DFT results

low quartz (silica), complex of sulfur on the oxygen site and hydrogen at an interstitial site, spin magnetic moments of 1 and 0 μB in charge states 0 and -1, respectively, metastable in charge state 0 by DD-r²SCAN (remark: one charge is never the lowest (negative U)) → (0/-) defect level above the top of the valence band 5.91 eV, (0/-) defect level below the bottom of the conduction band 4.67 eV
the reactant complex of the gas-phase insertion BCl3 + SiHCl → BCl2SiHCl2, singlet by ωB97X-D3(BJ) → S − ΣS(free reactants) at 298 K, 1 bar -155.5 J/(mol K), B–H bond length (additional bond between the reactants) 1.30 Å, Mayer bond order of the extra boron–hydrogen bond connecting the two reactant fragments 0.53, Hirshfeld partial charge summed over the first reactant's atoms -0.11 e